According to RPBE, the surface vacancy V_Cu on Al/Cu-terminated CuAl(100) (C2/m structure) (β = 125° unit cell, ideal cut with the energetically most stable termination) (remark: the same calculation in r2SCAN missed its lab check on pure metals' adatoms; a lower path may exist; this ideal face wouldn't be stable in equilibrium) has a migration barrier across [0$\bar{1}$0] of 1.42 eV. At the LAK on r2SCAN geometries level, an O atom (bonded to 4 In; 3.45 Å from the defect) at interstitial H (charge -1; as a hydroxyl; nearest metals In at 2.7 Å, In at 2.9 Å, In at 2.9 Å, In at 3.0 Å and In at 3.2 Å) in amorphous In2O3 (remark: such values missed their lab check; a learned potential made the glass; the structure isn't a minimum in HSE06; it may ionize in a larger cell; metals trap two of the electrons, and in HSE06 such forms are almost never as stable as charge +1; includes a lasting rearrangement of the glass) shows a ¹⁷O quadrupolar coupling constant C_Q of 2.51 MHz.